Computed values

* orthorhombic SbTa2Ti (Ama2, orthorhombic): r2SCAN second-order elastic constant C44 91.9 GPa, second-order elastic constant C55 25.8 GPa, second-order elastic constant C66 34.1 GPa
* monoclinic Ni5V (C2/m, monoclinic): r2SCAN second-order elastic constant C44 151 GPa, second-order elastic constant C55 93.3 GPa, second-order elastic constant C66 144 GPa, second-order elastic constant C15 40.9 GPa, second-order elastic constant C25 3.0 GPa, second-order elastic constant C35 -37.6 GPa
* tetragonal Ag2BaGa2 (I4/mmm, tetragonal): r2SCAN second-order elastic constant C11 103 GPa, second-order elastic constant C12 18.9 GPa, second-order elastic constant C13 44.3 GPa, second-order elastic constant C33 83.7 GPa, second-order elastic constant C44 21.4 GPa, second-order elastic constant C66 11.2 GPa
* orthorhombic AlMg2Ni2 (Immm, orthorhombic): r2SCAN second-order elastic constant C11 169 GPa, second-order elastic constant C12 75.9 GPa, second-order elastic constant C13 72.2 GPa, second-order elastic constant C22 195 GPa, second-order elastic constant C23 53.2 GPa, second-order elastic constant C33 112 GPa